Simulation summary

the product complex of the gas-phase protolysis Rh(acac)(cod) + N2H4 → Rh(NH2NH)(cod) + Hacac, singlet; Hacac: acetylacetone (enol), acac: acetylacetonate, cod: 1,5-cyclooctadiene by PBE0-D3(BJ)//ωB97X-D3(BJ) (remark: not checked against measurements) → enthalpy at 298 K relative to the separated reactants 55.8 kJ/mol